Compound, Space group, System, Theory, Remark, Result
hydrogen interstitial in melt-quenched amorphous InGaZnO4 (270 K/ps), -, mean over 8 sites in a 1 In + 1 Zn environment, HSE, a learned potential made the glass; not checked against measurements; in r2SCAN it would probably ionise first at some sites, "minimum single-hop migration barrier of H among metal sites, q = -1 1.02 eV"
"initially bare Ag(111), after adsorbing 10.4 I per nm²", -, "reaction 1/2 I2(g) → I(surface), 0.86 nm² cell", r2SCAN+rVV10, "this method missed its lab check; a rebuilt layer, which a real surface needn't reach", mean energy change of the reaction on going from zero to this coverage -1.21 eV; mean ΔE_rxn from 7.0 nm⁻² up to this coverage -0.82 eV
Cu2O, Pn-3m, interstitial Cr, r2SCAN with HSE06 band edges, a lower state may be missing; the guest may have taken a host atom's site; a further charge may be stable, highest thermodynamically stable charge state 2 e
reaction Ni(CH2CHCH2)Cp(g) + 15/4 Al(CH3)3(g) → NiAl(s) + 11/4 Al(CH3)2Cp(g) + 27/4 H2(g), -, -, r2SCAN+rVV10//rev-vdW-DF2, "this method missed its lab check, putting depositions too far uphill", "ΔE_rxn (electronic) 1.27 eV; Gibbs reaction energy at 200 °C, all gases at 1 bar each -1.59 eV; Gibbs reaction energy at 300 °C, all gases at 1 bar each -1.98 eV; Gibbs reaction energy at 400 °C, all gases at 1 bar each -2.39 eV"
clean (110) surface of tungsten, -, "reaction [CH3O3S]* + HfCl4 → Cl* + [CH3O3S]HfCl3* at a full inhibitor layer of methanesulfonic acid (bound by MeSO3H → CH3SO3* + ½ H2; 6.1 per nm²), less one molecule per cell,, at a gas pressure of 10 Pa, in a 1.48 nm² simulation cell", transition-state theory on optB88-vdW//r2SCAN+rVV10, not checked against measurements; an unconfirmed saddle; with estimated vibrations, base-10 logarithm of the unimolecular rate constant from the adsorbed state in s⁻¹ at 250 °C 5.9
the aqueous cleavage of the Hf-O bond of Hf(OH)3-OSi(OH)3 (a cluster model of a silicate of Hf) by HCl, -, "3 further explicit waters, etchant at 1 mol/L, its parts already together, a path on which the metal first binds the new group", PBE0-D3(BJ)/SMD//B3LYP-D4, "this method missed its lab check; the change with temperature is unreliable; rough, as its top isn't a saddle; the metal has fewer neighbors than in many solids, so may react far more easily than its film; the metal may hold too few waters; ωB97M-V's barriers on metals are below measured ones; forms with a further bridge, which can be much lower, were left out", log10 of the per-bond transition state theory rate in s⁻¹ at 80 °C with 1 M preformed etchant complex 3.3
amorphous indium gallium zinc oxide (In:Ga:Zn = 2:3:1 in atomic ratio) with interstitial oxygen, -, mean value over the sites, HSE, "a learned potential made the glass; not checked against measurements, and a related check on crystals missed", transition level (0/2−) above Ev 1.56 eV
anatase TiO2, -, "Ge_Ti, minimum-energy configuration at every charge state", r²SCAN, not checked against measurements, "lowest principal elastic dipole moment at charge 0 (positive sign: defect expands the lattice) -3.8 eV; P2 (q = 0), elastic dipole tensor eigenvalue with P1 ≤ P2 ≤ P3 (positive for expansion) -3.8 eV; maximum eigenvalue of the elastic dipole tensor Pij for q = 0 (positive = expansive) -2.5 eV"
m-HfO2, -, "C_i, charge +3, spin 1/2, about C1 symmetry, nucleus: O with 1 C at 1.39 Å and 3 Hf at 2.24 to 2.30 Å, 1.39 Å from the atom with the most spin", HSE, this charge is never the stable one, principal component of A(¹⁷O) with the smallest absolute value -9.02 MHz; ¹⁷O principal hyperfine coupling constant (middle by magnitude) -10.3 MHz; largest-magnitude principal value of the ¹⁷O hyperfine tensor -50.1 MHz; core-polarization contribution to the ¹⁷O isotropic hyperfine coupling constant 9.21 MHz
amorphous In-Ga-Zn-O (In:Ga:Zn = 4:2:3), -, "Ga atom (bonded to 4 O at 1.82 to 1.85 Å), sample 2, generated by quenching, no defect introduced", r²SCAN, such values missed their lab check; a learned potential made the glass, ⁷¹Ga quadrupolar coupling constant C_Q 6.6 MHz; asymmetry parameter of the nuclear quadrupole interaction 0.81
asymmetric GB with boundary planes (2 4 -3) and (-1 -5 3) and misorientation angle 61° in C54-structured TiSi2, -, "a-axis shortest, c-axis longest", r²SCAN, -, distance from the center of the largest interstitial hole to the nearest nucleus 2.18 Å
"Kr–Pb pair (neutral atoms, isolated)", -, "vs. Ecm, classical scattering on the repulsive part of V(r), lowest state found", scalar-relativistic PBE0, not checked against measurements, momentum transfer cross-section σmt at a collision energy of 100 eV 5.63 Å²; momentum transfer cross-section σmt at a collision energy of 300 eV 3.52 Å²; momentum transfer cross-section σmt at a collision energy of 1000 eV 1.99 Å²; momentum transfer cross-section σmt at a collision energy of 3000 eV 1.08 Å²
the reaction CHCHCCHC* → CHCCHC* + CH* on Co(0001), -, -, optB88-vdW//rev-vdW-DF2, the same calculation in rev-vdW-DF2 missed its lab check, forward activation barrier from the adsorbed reactant 1.21 eV
the reaction CH3CH(CH3)NCCH2* → CH3C(CH3)NCCH2* + H* on Ni/Si-terminated NiSi(111), -, -, rev-vdW-DF2, -, "C-H bond length in the transition state (breaking bond) 1.51 Å; ν_imag of the transition state (magnitude, slab frozen) 539 cm-1; net Bader charge of the adsorbate at the transition state -1.43 e; ZPE correction to Ea,fwd -0.16 eV"
amorphous indium gallium zinc oxide (In:Ga:Zn = 3:1:2 in atomic ratio) with interstitial oxygen, -, "site relaxing to a peroxide at q = 0, first O: d(O–Zn) = 2.16 Å, d(O–In) = 2.21, 2.40 Å, second O: d(O–In) = 2.12, 2.25 Å, EF = E_CBM, μ_O = ½E(O2)", DD-PBE0, "a learned potential made the glass; not checked against measurements, and a related check on crystals missed; a single hole may be bound too weakly; one site in one model; includes a lasting rearrangement of the glass", "E_form, charge state -1 -0.18 eV"
missing O atom near the interface of a Si2N2O film on Si(001), -, "1.8 Å from interface 2 in a-Si2N2O, coordinated by 2 Si", HSE, one site in one model, total spin magnetisation in charge state +2 0.00 Bohr magnetons; shortest Si-Si distance across the vacancy in charge state +2 4.30 Å
"Pt(CH2CHCH2)2* → Pt(CH2CHCH2)* + CH2CHCH2* step on the Si-terminated PtSi(011) surface, indexed with b < a < c", -, -, harmonic transition-state theory on RPBE//rev-vdW-DF2, -, "log10(kf/s⁻¹) at 200 °C 9.1; log10(kf/s⁻¹) at 300 °C 9.9; log10(kf/s⁻¹) at 400 °C 10.4; common logarithm of the rate constant of the back reaction in s⁻¹ per site, at 300 °C and unit coverages 9.7; base-10 logarithm of the reactive sticking coefficient at 300 °C 0.0"
a-Ta2O5 with a surface OH coverage of 4.7 per nm², -, "reaction O-[C5H13O2Si]* + Ru(EtCp)2 → O-Ru(EtCp)* + [C5H13O2Si]EtCp (Ru(EtCp)2 = bis(ethylcyclopentadienyl)ruthenium) at a full inhibitor layer of trimethoxy(propyl)silane (bound by Si(nPr)(OMe)3 + H* → SiC5H13O2* + CH4O; 1.6 per nm²), cell footprint 1.27 nm²", HSE06-D3(BJ)//r2SCAN+rVV10, not checked against measurements; one patch of a glass that a learned potential made; the slab has a lower form, "overall reaction energy, separated reactants to separated products 4.38 eV"
bixbyite In2O3, -, "S_O, total spin moment of 0 μB in the +2 charge state and 1 μB in the +1 charge state", DD-r2SCAN, one charge is never the lowest (negative U), mass-weighted atomic displacement between the relaxed +2 and +1 charge states 5.01 amu^½ Å; maximum ionic displacement between the +2 and +1 charge states 0.44 Å
amorphous In-Ga-Zn oxide (In:Ga:Zn = 2:2:1), -, hydroxyl's O at interstitial H (charge +1), HSE06 ΔSCF on r2SCAN geometries, "a learned potential made the glass; without the cell's charged background, about 0.2 eV higher per unit of positive charge; some sites include a lasting rearrangement of the glass", "average O 1s BE shift for the 4 sites with 2 In and 1 Zn nearest neighbors (vs. the O mean in the defect-free film) 1.10 eV; O 1s core-level shift (CLS) averaged over the 3 sites with 3 In as bonded neighbours and referenced to the mean O binding energy in the defect-free film 1.34 eV; average O 1s BE shift for the 5 sites with 1 In and 1 Ga nearest neighbors (vs. the O mean in the defect-free film) 1.19 eV; mean O 1s core-level binding-energy shift over the 4 sites bonded to 1 In, 1 Ga and 1 Zn (relative to the O mean in the defect-free film) 1.87 eV; average O 1s BE shift for the 3 sites with 1 In and 1 Zn nearest neighbors (vs. the O mean in the defect-free film) 1.09 eV"
elementary step Al(CH3)3Cl* + * → Al(CH3)2Cl* + CH3* on Ru(0001), -, -, harmonic transition-state theory on rev-vdW-DF2, "this method missed its lab check on barriers; the path may not begin at the reactant's pose; only an estimate, as no saddle converged; further bonds break past the saddle", "common logarithm of the rate constant of the back reaction in s⁻¹ per site, at 300 °C and unit coverages 1.9"
a-SiO2 with a surface OH coverage of 4.1 per nm², -, "reaction OH* + nPrCOOH → C4H7O2* + H2O (nPrCOOH = butanoic acid), cell footprint 1.45 nm²", HSE06-D3(BJ)//r2SCAN+rVV10, r2SCAN+rVV10 missed its lab check on barriers; one patch of a glass that a learned potential made; the slab has a lower form, "transition-state energy relative to the adsorbed state 1.14 eV; transition-state level, with the zero of energy at the separated reactants -0.22 eV"
Σ19 (331)[1-10] symmetric tilt grain boundary in fcc Au, -, -, LAK + Landauer transport, the same calculation in r2SCAN missed its lab check, specific resistance 0.288 fΩ m²; R̄ 20.4 %; specific Landauer conductance (per unit area) 0.7089 ×10¹⁵ S/m²
bare Pt(111), -, "reaction MoOF4 → MoF4* + O*, 1.07 nm² cell", optB88-vdW//r2SCAN+rVV10, not checked against measurements; its electronic state is in doubt, E(adsorbed products) − E(separated reactants) 0.26 eV
β-Ga2O3, C2/m, "Ge on Ga's site next to a vacancy of O, charge +1, on the O site with 3 Ga at 1.84 to 1.94 Å and the Ga site with 4 O at 1.84 to 1.87 Å, atom: Ga with 3 O at 1.84 to 1.87 Å and 1 Ge at 2.58 Å, 1.7 Å from the defect", HSE06 ΔSCF on r2SCAN geometries, "such values missed their lab check, which had only other elements", ΔEB(Ga 2p) relative to the same site in the perfect lattice 0.42 eV; Ga 2p BE shift referenced to the mean over Ga sites in the pristine host 0.47 eV
"Sn–W pair (neutral atoms, isolated)", -, "vs. Ecm, classical scattering on the repulsive part of V(r), lowest state found", scalar-relativistic r2SCAN, not checked against measurements, momentum transfer cross-section σmt at a collision energy of 100 eV 5.59 Å²; momentum transfer cross-section σmt at a collision energy of 300 eV 3.60 Å²; momentum transfer cross-section σmt at a collision energy of 1000 eV 2.06 Å²; momentum transfer cross-section σmt at a collision energy of 3000 eV 1.17 Å²
gas-phase dissociation InH3(NHMe2) → InH3 + HNMe2, -, -, ωB97M-V//ωB97X-D3(BJ), not checked against measurements, ΔE_diss(0 K) 0.89 eV
wurtzite AlN with Mg on 25% of the cation sites and Zr on 25% of the cation sites, -, "stress-free, one quasi-random Al24Mg12Zr12N48 cell, uniform polarization reversal through the layered hexagonal structure", r²SCAN, not checked against measurements, "activation barrier for ferroelectric switching 54.5 meV per formula unit; relative energy of the reversed state (initial state = 0, dopants not redistributed) -2.3 meV per formula unit; ½ΔP on switching, c-axis component 100.4 μC cm⁻²"
cubic AlSb, -, Si_i, HSE, "a lower state may be missing; spin-orbit coupling matters here, and is left out; this method missed its lab check", transition level (0/2−) above Ev 1.42 eV; transition level (0/2−) below Ec 0.33 eV
TiN(111) surface with 1 ML of F at the lattice positions of the next N layer, -, "reaction Ru(tmm)(CO)3 → Ru(tmm)(CO)2* + CO (Ru(tmm)(CO)3 = tricarbonyl(trimethylenemethane)ruthenium), cell footprint 0.93 nm²", rev-vdW-DF2//r2SCAN+rVV10, not checked against measurements, "overall reaction energy, separated reactants to separated products 1.48 eV"
"H2S adsorbed on bare θ-TaN(0001), ending in Ta", -, "coverage 1.12 per nm², intact", r2SCAN+rVV10, "the surface is metastable, as it has a lower form; at best metastable, as a reacted form is lower in r2SCAN+rVV10", "d_min(S_ads-Ta_surf) 2.47 Å; largest S-H bond length change, adsorbed minus free molecule 0.033 Å"
ion-pair production in the gas phase (e + WFCl2 → WFCl⁺ + Cl⁻ + e), -, -, PBE0-D3(BJ)//ωB97X-D3(BJ), not checked against measurements, 0 K thermochemical limit for the reaction 9.01 eV